Simulation summary

cherepanovite (RhAs), uniaxial strain ε = +1.6% along [001] / PET-OMAD-S (machine-learned potential) / E_strained − E_unstrained 1.697 meV/atom / tension-positive uniaxial stress 2.237 GPa
MoW₉Ta₂ (P3̄m1), +1.6% isotropic strain within the (112̄0) plane / EAM (force field) / E_strained − E_unstrained 12.22 meV/atom / half-trace of the in-plane stress tensor (compression negative) 7.347 GPa
CaSiF6 (R-3), +1% uniaxial strain along [0001] / PBEsol (remark: doubtful: the pseudopotential, basis or grid may have caused an error) / E_strained − E_unstrained 0.156 meV/atom
M-Nb2O5 (I4/mmm), +2% uniaxial strain along [110] / r2SCAN+SOC / E_strained − E_unstrained 4.586 meV/atom / tension-positive uniaxial stress 4.872 GPa
Ga3AlTeSe3 (P3m1), +1.5% biaxial strain in the (0001) plane, other dimensions held / r2SCAN+D3(BJ) / E_strained − E_unstrained 4.025 meV/atom / half-trace of the in-plane stress tensor (compression negative) 1.690 GPa
4H hexagonal Ag, uniaxial strain ε = -2% along [0001] / r²SCAN (remark: doubtful: the k-mesh, or the interpolation on it, may be too coarse) / E_strained − E_unstrained 2.847 meV/atom / tension-positive uniaxial stress -2.383 GPa
scheelite-type HfGeO₄, [110]–[001] shear strain: +4.5% / PET-OMAD-S (machine-learned potential) / E_strained − E_unstrained 4.848 meV/atom / shear stress τ 3.314 GPa
Sn3Ge4Si3 (Imm2), +1.5% biaxial strain in the (001) plane, other dimensions held / r²SCAN / E_strained − E_unstrained 4.961 meV/atom / half-trace of the in-plane stress tensor (compression negative) 2.148 GPa
Zn₂Be₄Se₅Te (P3m1), -0.5% isotropic strain within the (0001) plane / r²SCAN / E_strained − E_unstrained 0.547 meV/atom / half-trace of the in-plane stress tensor (compression negative) -0.798 GPa
CdCN₂ (R3̄m), [112̄0]–[0001] shear strain: +3.6% / r²SCAN / E_strained − E_unstrained 0.611 meV/atom / shear stress τ 0.382 GPa
Sn₆AuAg₂Ni₃Pd₃ (R3), (101̄0) in-plane biaxial strain of +2%, no out-of-plane cell relaxation / PET-OMAD-S (machine-learned potential) / E_strained − E_unstrained 10.79 meV/atom / half-trace of the in-plane stress tensor (compression negative) 4.643 GPa
B2 InRh, +1.5% isotropic strain within the (001) plane / PET-OMAD-S (machine-learned potential) / E_strained − E_unstrained 2.048 meV/atom / half-trace of the in-plane stress tensor (compression negative) 1.687 GPa